DFT results

formula	system	theory	remark	Bader atomic charge q(F) in the electronic ground state [e]
fluorinated monoclinic HfO2(-111), with 18.3 F per nm²	F atom (in a molecule with no bond to the surface; bonded to Cl; F-Cl 1.63 Å) of intact adsorbed ClF3, coverage 0.76 per nm²	r2SCAN on r2SCAN+rVV10 geometries	the surface is metastable, as it has a lower form; partly dissociated, with a bond stretched by over 18%; a bond of the surface opens	-0.39